When an ordered substitutional alloy with Zn occupying 1/16 of the Ge sites in Ge (germanium) (space group Fd-3m, no. 227) (Ge15Zn (F-43m), uncharged cell, stretched in the [111] direction with all other strains free to relax) is calculated with r2SCAN, the d(Ge–Ge) (most elongated Ge–Ge bond, tensile strain ε = 0%) is 2.469 angstrom, the d(Ge–Ge) (most elongated Ge–Ge bond, tensile strain ε = 1%) is 2.484 angstrom, the d(Ge–Ge) (most elongated Ge–Ge bond, tensile strain ε = 2.5%) is 2.505 angstrom, the d(Ge–Ge) (most elongated Ge–Ge bond, tensile strain ε = 5%) is 2.545 angstrom, the d(Ge–Ge) (most elongated Ge–Ge bond, tensile strain ε = 7.5%) is 2.591 angstrom and the d(Ge–Ge) (most elongated Ge–Ge bond, tensile strain ε = 10%) is 2.643 angstrom.